We ran r2SCAN+SOC on NbPd₂ (Immm, No. 71) and found that its density of states N(E) averaged over approximately E_F ± 0.2 eV is 0.596 states/eV per atom and its mean Fermi speed is 5.627 10⁵ m/s.

When AgSbO₂ (R3̄m, No. 166) is calculated with r2SCAN+D3(BJ), the density of states N(E) averaged over approximately E_F ± 0.2 eV is 0.691 states/eV per atom and the mean Fermi speed is 3.007 10⁵ m/s.

We ran optPBE-vdW on Nb₂WAl (P4/mmm, No. 123) and found that its density of states N(E) averaged over approximately E_F ± 0.2 eV is 0.774 states/eV per atom, its mean Fermi speed is 3.126 10⁵ m/s, its polycrystalline shear modulus in the Voigt-Reuss-Hill approximation is 70.33 GPa, its Young's modulus E in the Hill approximation is 186.4 GPa, its elastic constant C11 is 247.3 GPa and its elastic constant C12 is 155.0 GPa.

We ran HLE17 on ZrNi2As2 (I4/mmm) and found that its density of states N(E) averaged over approximately E_F ± 0.2 eV is 0.530 states/eV per atom.

When BaAuZn₂Pb (I4mm, No. 107) is calculated with v2-sregTM, the density of states N(E) averaged over approximately E_F ± 0.2 eV is 0.416 states/eV per atom.

We ran HSE on NiCuSn₂ (P2₁/m, No. 11) and found that its density of states N(E) averaged over approximately E_F ± 0.2 eV is 0.270 states/eV per atom.

When MoReTe4 (P-6m2) (at 2 GPa) is calculated with DFT-LDA, the density of states N(E) averaged over approximately E_F ± 0.2 eV is 0.561 states/eV per atom.

When W₄Nb₅ (P3̄m1, No. 164) is calculated with HSE, the density of states N(E) averaged over approximately E_F ± 0.2 eV is 0.644 states/eV per atom.

When ScCoNiGe₂ (I4̄m2, No. 119) is calculated with OFR2, the density of states N(E) averaged over approximately E_F ± 0.2 eV is 0.550 states/eV per atom, the spin polarisation near the Fermi level is 24.93 % and the largest local spin magnetic moment μ_spin is 0.756 μB.

When CrSbBi (C2/m) (on the lattice of MoSbBi) is calculated with HSE, the density of states N(E) averaged over approximately E_F ± 0.2 eV is 0.511 states/eV per atom.

We ran v2-sregTM on Ni₂SSe₂ (R3̄m, No. 166) (under 6 GPa) and found that its density of states N(E) averaged over approximately E_F ± 0.2 eV is 0.599 states/eV per atom.

We ran MVS on PbZn₂SnSe₄ (Pmmm, No. 47) and found that its density of states N(E) averaged over approximately E_F ± 0.2 eV is 0.191 states/eV per atom.